1. orthorhombic Ta<sub>5</sub>W (010) surface [Cmmm], slab thickness = 20.8 Å: r²SCAN DOS near E<sub>F</sub> (about ±0.2 eV) 1.107 states/eV per atom
2. cubic Fe<sub>11</sub>Si<sub>5</sub> [Pm-3m], Li replacing Si (LiSi) (site 2 of 3), 1 out of 10: r²SCAN (remark: doubtful: the cells may be in different spin or electronic states, so their differences needn't come from the stated change) a 5.619 angstrom, average distance from the dopant site to its 8 nearest neighbors 2.490 angstrom, relative change in mean atomic volume 4.565 %